{"formula": "reaction Rh(acac)(CO)2* → Rh(CH3C(O)CHC(CH2)O)(CO)2* + H* on Rh(211) precovered with 11.2 H per nm²", "case": "1.78 nm² cell, acac: acetylacetonate", "xc": "optB88-vdW//rev-vdW-DF2", "remark": "the same calculation in rev-vdW-DF2 missed its lab check on clean surfaces' barriers; the barrier may be too high, as the path starts above the reactants' lowest state", "energy barrier for the surface reaction from the adsorbed initial state [eV]": 0.94, "energy of the activated complex relative to the reactant in the gas phase [eV]": -1.91, "change in transition-state energy from the clean surface, with both energies relative to the gas [eV]": 1.49}
{"formula": "pristine In0.5Ga0.5As(110)", "case": "etch step (*As)(*Br)GaBr2 → the surface without it + GaBr3(g) (GaBr3 leaving; once the site has reacted with 3 Br2), simulation cell of 1.46 nm²", "xc": "r²SCAN+rVV10", "remark": "not checked against measurements; the alloy is an ordered stand-in", "reaction energy to separated products [eV]": 1.12}
{"formula": "dissociation of adsorbed Mo(CO)2 into adsorbed Mo(CO) and CO on the (110) surface of tetragonal MoSi2, Mo/Si-terminated", "xc": "harmonic transition-state theory on RPBE//rev-vdW-DF2", "log10 of the forward rate coefficient in s⁻¹ at 200 °C": 6.8, "log10 of the forward rate coefficient in s⁻¹ at 300 °C": 7.9, "log10 of the forward rate coefficient in s⁻¹ at 400 °C": 8.7, "log10 of the reverse reaction rate per site in s⁻¹ at unit coverages and 300 °C": 11.3}
{"formula": "tantalum metal (Ta)", "sg": "No. 229", "case": "H interstitial at the 1/2⟨111⟩ screw dislocation, b = 1/2⟨111⟩, line direction ⟨111⟩, defect spacing of 8.5 Å along the line", "xc": "DFT (PBEsol)", "remark": "the same calculation in r2SCAN missed its lab check; only the best place tried, as it's hardly bound or is repelled", "defect–dislocation binding energy, positive for attraction [eV]": 0.00}
{"formula": "amorphous ternary oxide containing indium and zinc in a mole ratio of 1 to 3", "case": "O atom (bonded to 4 Zn; 2.97 Å from the defect) at an O vacancy (charge 0; the missing O was bonded to 4 Zn; nearest metals Zn at 1.2 Å, Zn at 1.5 Å, Zn at 2.6 Å, Zn at 3.0 Å and Zn at 3.0 Å)", "xc": "HSE06 on r²SCAN geometries", "remark": "such values missed their lab check; a learned potential made the glass; it may ionize in a larger cell; includes a lasting rearrangement of the glass", "C_Q(¹⁷O) [MHz]": -2.40}
{"formula": "amorphous ternary oxide containing indium and gallium in a mole ratio of 1 to 5", "case": "Ga atom (bonded to 5 O; 1.87 Å from the defect) at an O vacancy (charge +2; the missing O was bonded to 3 Ga; nearest metals Ga at 1.9 Å, Ga at 1.9 Å, Ga at 2.0 Å, Ga at 3.5 Å and Ga at 3.6 Å)", "xc": "r2SCAN meta-GGA", "remark": "not checked against measurements; a learned potential made the glass; without the cell's charged background, about 0.2 eV higher per unit of positive charge; with the core hole its sign may differ", "initial-state chemical shift of the Ga 1s binding energy from its mean in the defect-free film [eV]": 0.08, "change in the atom's initial-state Ga 1s binding energy on introducing the defect [eV]": 0.11}
{"formula": "cristobalite-like GeSe2", "sg": "I-42d", "case": "Pd on Ge's site", "xc": "DD-RSH-CAM", "remark": "a charge may not be stable", "q_max (stable charge states) [e]": 3, "lowest value of q among the stable charge states [e]": -3}
{"formula": "the reaction CH2CHCH* → CHCHCH* + H* on Pt(111)", "xc": "optB88-vdW//rev-vdW-DF2", "remark": "not checked against measurements", "reaction energy relative to isolated adsorbed species, without coadsorbate interactions [eV]": 0.26}
{"formula": "4H-SiC", "sg": "P63mc", "case": "P on Si's site next to Sc on Si's site, 4H polytype, charge +1, spin 1/2, on the quasi-cubic site of Si and the quasi-cubic site of Si, about C1 symmetry, nucleus: C with 4 Si at 1.88 to 1.90 Å, 2.8 Å from the atom with the most spin", "xc": "PBEsol on HSE06 geometries", "A_iso(¹³C) [MHz]": 5.33, "¹³C anisotropic hyperfine parameter b (A∥ = a + 2b) [MHz]": 7.71, "Voronoi atomic spin population ρ [electrons]": 0.070}
{"formula": "Pb adatom on free-standing 1H-MoS2 monolayer with a θ = 21.8° 5-7 tilt GB featuring Mo-Mo bonds", "case": "landing site, 120 atoms in the sheet supercell", "xc": "HSE06+rVV10 on r²SCAN+rVV10 geometries", "remark": "the cell has a second, opposite boundary", "HOMO energy referenced to vacuum at the atom-bearing face [eV]": -5.56, "LUMO energy relative to the vacuum level on the atom's side [eV]": -4.87}
{"formula": "aqueous Si(OH)3-F + OH⁻ reaction (Si-F bond broken)", "case": "etchant at 1 mol/L, no additional explicit waters, associative path", "xc": "PBE0-D3(BJ)/SMD//B3LYP-D4", "remark": "this method missed its lab check; the change with temperature is unreliable; with so few waters the barrier may be far off", "decadic logarithm of the Eyring–Polanyi rate per bond in s⁻¹ at 80 °C with etchant at 1 mol dm⁻³": 3.9}
{"formula": "the aqueous cleavage of the Hf-O bond of Hf(OH)3-OHf(OH)3 (a cluster model of HfO2) by water", "case": "2 further explicit waters, in pure water, hydrolysis", "xc": "ωB97M-V/SMD//B3LYP-D4", "remark": "this method missed its lab check; the metal has fewer neighbors than in many solids, so may react far more easily than its film; the metal may hold too few waters; ωB97M-V's barriers on metals are below measured ones; forms with a further bridge, which can be much lower, were left out", "Gibbs free energy barrier at 25 °C (largest rise from the reactants or any preceding minimum) [kJ mol⁻¹]": 53.3, "log10 of the Eyring rate constant per bond (s⁻¹) in pure water at 25 °C": 3.5}